Simulation summary

rev-vdW-DF2//r2SCAN+rVV10 predicts that the etch step (*O)SiF3 + H(g) → *O• + SiHF3(g) (H• breaking the last Si-O back bond, from the Si side; once the site has reacted with 1 HF) on α-quartz SiO2(0001) with 9.7 F per nm² (1.44 nm² cell) (remark: r2SCAN+rVV10 missed its lab check on barriers; a lower path may exist; semilocal DFT tends to lower or remove radicals' barriers) has an E(TS) − E(adsorbed reactants) of 1.69 eV, an energy of the transition state with respect to the infinitely separated reactants of 1.66 eV, an activation energy of the reverse reaction starting from the adsorbed products of 0.28 eV and an effective barrier (largest energy rise from an earlier to a later state along the pathway, including desorption) of 1.80 eV.